At the rev-vdW-DF2//r²SCAN+rVV10 level, MeOH adsorbed on 4H-SiC(0001), with one OH on each top Si atom (molecularly adsorbed at 1.02 per nm²) (remark: not checked against measurements; an idealized termination) shows an adsorption energy (negative if bound) of -0.48 eV. At the RPBE-D3//r²SCAN+rVV10 level, H2O adsorbed on silicon (100)-(2×1) terminated with one Br per dimer atom (molecularly adsorbed at 0.85 per nm²) (remark: not checked against measurements) shows an adsorption energy (negative if bound) of -0.13 eV. According to r²SCAN+rVV10, OH adsorbed on bare Ta(110) (coverage 0.81 per nm², intact) (remark: this method missed its lab check; at best metastable, as a reacted form is lower in r2SCAN+rVV10) has an adsorption energy (negative if bound) of -5.30 eV. According to r²SCAN+rVV10//rev-vdW-DF2, Cl adsorbed on the Si-terminated (112) surface of tetragonal MoSi2 with 12.1 preadsorbed O atoms per nm² (surface cell area 1.24 nm²) (remark: the same calculation in rev-vdW-DF2 missed its lab check on clean surfaces; the surface itself rearranges; the layer has a lower arrangement that the search missed; may include a further rebuilding of the surface) has an adsorption energy E_ads (negative = bound) of -3.44 eV and a change in E_ads with respect to the pristine surface (positive = less strongly bound) of 0.43 eV. At the RPBE//rev-vdW-DF2 level, Al(CH3CH(CH2)CH3)2(iPr-amd) adsorbed on Al-terminated θ-CuAl2(001) (iPr-amd: N,N'-diisopropylacetamidinate) (remark: the same calculation in rev-vdW-DF2 missed its lab check) shows an adsorption energy E_ads (negative = bound) of 0.47 eV and a ΔE_form (ref. Al(s), CH4(g), NH3(g), H2(g)) of 14.29 eV. According to HSE06-D3//r²SCAN+rVV10, SiH4 on GaN(10-10) with every top Ga capped by one OH and every top N capped by one H (molecularly adsorbed at 1.01 per nm²) (remark: not checked against measurements) has an adsorption energy (negative if bound) of -0.36 eV. According to HSE06-D3//r²SCAN+rVV10, atomic F adsorbed on fluorinated α-Al2O3(0001), with 5.1 terminal F and 5.1 bridging F per nm² (adsorbate density 0.73 nm^-2) (remark: not checked against measurements; a bond of the surface opens) has an adsorption energy (negative if bound) of -0.89 eV and an adsorption energy E_ads, with ½ E(F2) as the adsorbate reference of -0.12 eV. At the r²SCAN+rVV10 level, hexafluorobutadiene adsorbed on dried amorphous SiO2, with strained, exposed Si and 1.4 free OH per nm² (molecularly adsorbed at 0.69 per nm²) (remark: this method missed its lab check; one small patch, and a learned potential made the glass; the surface is metastable, as it has a lower form; at best metastable, as a reacted form is lower in r2SCAN+rVV10) shows an adsorption energy (negative if bound) of -0.70 eV. At the rev-vdW-DF2 level, WOCl4 adsorbed on W(110) (remark: this method missed its lab check; some starts fell apart, so it may be short-lived) shows an adsorption energy E_ads (negative = bound) of -4.74 eV and a ΔE_form (ref. W(s), HCl(g), H2O(g), H2(g)) of -6.07 eV. According to rev-vdW-DF2, Si3H8 on the Si-terminated (021) facet of TiSi2 in the C49 structure (axis convention a < c < b) (remark: this method missed its lab check; an adsorbate has partly split) has an adsorption energy E_ads (negative = bound) of -1.02 eV and a formation energy ΔE_f with respect to gaseous SiH4 and H2 of -0.86 eV. According to RPBE//rev-vdW-DF2, CH3CH2CH3 on the (211) surface of rhodium (remark: the same calculation in rev-vdW-DF2 missed its lab check) has an adsorption energy E_ads (negative = bound) of 0.24 eV and a formation energy ΔE_f with respect to gaseous CH4 and H2 of 1.84 eV. At the HSE06-D3//r²SCAN+rVV10 level, MgCp2 adsorbed on β-Si3N4(0001) with 6.0 OH and 6.0 NH per nm² (molecularly adsorbed at 0.67 per nm²) (remark: not checked against measurements; the surface is metastable, as it has a lower form) shows an adsorption energy (negative if bound) of -0.65 eV. At the rev-vdW-DF2//r²SCAN+rVV10 level, BH3 adsorbed on amorphous HfO2 with 6.7 OH per nm² (coverage 0.84 per nm², intact) (remark: not checked against measurements; one small patch, and a learned potential made the glass; counts from the monomer, though the vapour can be largely dimers) shows an adsorption energy (negative if bound) of -1.76 eV. According to r²SCAN+rVV10//rev-vdW-DF2, AlCpCl2 adsorbed on Al-terminated γ-TiAl(110) (remark: the same calculation in rev-vdW-DF2 missed its lab check; the slab's lower magnetic state isn't used) has an adsorption energy E_ads (negative = bound) of -2.03 eV and a ΔE_form (ref. Al(s), CH4(g), HCl(g), H2(g)) of 2.19 eV. According to HSE06-D3//r²SCAN+rVV10, NH2 adsorbed on Ge(100)-(2×1), with one Cl on each dimer atom (coverage 0.78 per nm², intact) (remark: not checked against measurements; at best metastable, as a reacted form is lower in r2SCAN+rVV10; a bond of the surface opens) has an adsorption energy (negative if bound) of -1.60 eV. At the r²SCAN+rVV10 level, HF on an otherwise clean Cu(110) surface (molecularly adsorbed at 0.93 per nm²) (remark: this method missed its lab check) shows an adsorption energy (negative if bound) of -0.36 eV. According to RPBE//rev-vdW-DF2, surface-bound SiH3CH2CHCH2 on IrSi (011) in the b < a < c axis setting, Si-terminated (remark: the same calculation in rev-vdW-DF2 missed its lab check; a pose with a barely broken bond is lower; some starts fell apart, so it may be short-lived) has an adsorption energy E_ads (negative = bound) of -0.18 eV and a formation energy (gas-phase references: CH4, SiH4, H2) of 3.20 eV. According to RPBE-D3//r²SCAN+rVV10, H2S on hydroxylated monoclinic ZrO2(-111) with 4.5 bridging OH per nm² (molecularly adsorbed at 0.75 per nm²) (remark: not checked against measurements; at best metastable, as a reacted form is lower in r2SCAN+rVV10) has an adsorption energy (negative if bound) of -0.61 eV. At the rev-vdW-DF2 level, N2O adsorbed on bare TiN(100) (coverage 0.86 per nm², intact) (remark: the same calculation in r2SCAN+rVV10 missed its lab check; at best metastable, as a reacted form is lower in r2SCAN+rVV10) shows an adsorption energy (negative if bound) of -0.92 eV. According to RPBE//rev-vdW-DF2, the cyclo[C(CHCH2)CHCHCHCHCH] surface species on ruthenium (10-11) (remark: the same calculation in rev-vdW-DF2 missed its lab check) has an adsorption energy E_ads (negative = bound) of -1.72 eV and a formation energy ΔE_f with respect to gaseous CH4 and H2 of 8.09 eV. According to r²SCAN+rVV10//rev-vdW-DF2, SiH3Cl adsorbed on Mo(111) (remark: the same calculation in rev-vdW-DF2 missed its lab check; some starts fell apart, so it may be short-lived) has an adsorption energy E_ads (negative = bound) of -2.17 eV and a formation energy (gas-phase references: SiH4, HCl, H2) of -2.96 eV. At the RPA@PBEsol//r²SCAN+rVV10 level, NH3 adsorbed on hydroxylated bixbyite Y2O3(111), with 3.1 bridging OH per nm² (coverage 0.52 per nm², intact) (remark: not checked against measurements; a bond of the surface opens) shows an adsorption energy (negative if bound) of -0.76 eV. According to rev-vdW-DF2, SiCl2F2 adsorbate on NbSi2(10-12), Si-terminated (remark: this method missed its lab check) has an adsorption energy E_ads (negative = bound) of -0.33 eV and an E_f (vs. HF(g), SiH4(g), HCl(g), H2(g)) of -4.46 eV. According to rev-vdW-DF2//r²SCAN+rVV10, HfCp2Cl2 adsorbed on diamond(100)-(2×1), with one H on each dimer atom (molecularly adsorbed at 0.99 per nm²) (remark: not checked against measurements) has an adsorption energy (negative if bound) of -0.54 eV.